{"formula": "tetragonal BaCeN₂", "sg": "P4/nmm", "xc": "BEEF-vdW", "volume per atom [Å³ per atom]": 21}
{"formula": "hexagonal BiPt₂Sb", "sg": "P6̄m2", "xc": "r²SCAN+rVV10", "volume per atom [Å³ per atom]": 22}
{"formula": "orthorhombic H₂KO₄V", "sg": "Fdd2", "xc": "r²SCAN", "volume per atom [Å³ per atom]": 13}
{"formula": "Pd2In3Sn", "sg": "C2/m", "xc": "r²SCAN", "volume per atom [Å³ per atom]": 21}